When IrThGe₃ in I4mm, tetragonal is calculated with r2SCAN, the magnetization M is 0.00 μB per atom.
We ran r2SCAN+rVV10 on pyrochlore In₂Ge₂O₇ and found that its magnetization M is 0.00 μB per atom.
When Sn₂AlNb₄Zr in I4/mcm, tetragonal is calculated with PBE, the magnetization M is 0.00 μB per atom.
When NiCoSi in P-62m, hexagonal is calculated with r2SCAN, the magnetization M is 0.11 μB per atom.
When LaCsSe₂ in R-3m, rhombohedral is calculated with r2SCAN+rVV10, the magnetization M is 0.00 μB per atom.
When PrCo2As2 in I4/mmm is calculated with r2SCAN (remark: 4f moments left out; the magnetic order is undecided), the magnetization M is 0.38 μB per atom.
When CuBaN in Cmcm, orthorhombic is calculated with r2SCAN+rVV10, the magnetization M is 0.00 μB per atom.
We ran r2SCAN on NaCa5TaO8 in Immm and found that its magnetization M is 0.00 μB per atom.
When AcZrN2 in R-3m is calculated with r2SCAN, the magnetization M is 0.00 μB per atom.
We ran r2SCAN on Ni₆Th₃H in R32, rhombohedral and found that its magnetization M is 0.00 μB per atom.
We ran r2SCAN+rVV10 on Tl₃SbS₃ in R3m, rhombohedral and found that its magnetization M is 0.00 μB per atom.
When InPd₂Ti₂ in P4/mbm, tetragonal is calculated with PBE, the magnetization M is 0.00 μB per atom.
We ran r2SCAN+rVV10 on Tl₂Si₂O₅ in P321, trigonal and found that its magnetization M is 0.00 μB per atom.
When AlIr₂Ba₂ in C2/c, monoclinic is calculated with PBE, the magnetization M is 0.00 μB per atom.
When PdScGd in P-62m, hexagonal is calculated with PBE, the magnetization M is 2.55 μB per atom.
When MgTlCl₃ in Pnma, orthorhombic is calculated with r2SCAN+rVV10, the magnetization M is 0.00 μB per atom.